DFT results

AgSn in P6<sub>3</sub>/mmc / r2SCAN / volume 23.1 Å³/atom
Pd8ZnIn2 in C2/m / r2SCAN / volume 15.7 Å³/atom
Pu₂MnH₆ in Fm-3m, #225 / r2SCAN / volume 10.0 Å³/atom
KMgScTe<sub>3</sub> in P2<sub>1</sub>/m / r2SCAN+rVV10 / volume 33.0 Å³/atom
Mg2Co2Ga in Immm / r2SCAN / volume 15.4 Å³/atom
MgCu<sub>6</sub>Zn<sub>6</sub> in Immm / r2SCAN / volume 13.5 Å³/atom
YbPdGe in Imm2 / r2SCAN / volume 19.2 Å³/atom
NaSn<sub>5</sub>Br<sub>12</sub> in C2/m / r2SCAN+rVV10 / volume 32.7 Å³/atom
LiTlFe<sub>2</sub>Cl<sub>8</sub> in C2/m / r2SCAN+U+rVV10 / volume 26.6 Å³/atom
Li<sub>2</sub>ZnHfO<sub>4</sub> in I-4m2 / r2SCAN / volume 9.8 Å³/atom
SrGa<sub>2</sub>As<sub>2</sub> in P6<sub>3</sub>/mmc / r2SCAN / volume 24.4 Å³/atom
ordered YGa<sub>4.5</sub>Al<sub>0.5</sub> in P4/mmm / r2SCAN / volume 18.6 Å³/atom
ScAuIn<sub>2</sub> in P4/mmm / r2SCAN / volume 20.6 Å³/atom
HfV4Mn5 in P4/mmm / r2SCAN / volume 14.3 Å³/atom
VBrF in C2/m / r2SCAN+U+rVV10 / volume 19.4 Å³/atom
Nb3Ag2 in I4/mmm / r2SCAN / volume 17.7 Å³/atom